{"formula": "Sr3BiGaO6", "sg": "P21/c, no. 14", "xc": "DFT-r2SCAN", "calculated least direct gap slope with log volume [eV]": 1.98, "hydrostatic bulk modulus [GPa]": 81.7}
{"formula": "La2CoScO6", "sg": "Fm-3m, no. 225", "xc": "r2SCAN+U", "calculated least direct gap slope with log volume [eV]": -2.42, "hydrostatic bulk modulus [GPa]": 197}
{"formula": "monoclinic FeNbO4", "sg": "P2/c, no. 13", "xc": "r2SCAN+U", "calculated least direct gap slope with log volume [eV]": -0.57, "log moment slope with log volume": 0.06, "hydrostatic bulk modulus [GPa]": 200}
{"formula": "CaPb2O2Br2", "sg": "C2/m, no. 12", "xc": "r2SCAN+rVV10", "calculated least direct gap slope with log volume [eV]": 1.77, "hydrostatic bulk modulus [GPa]": 26.1}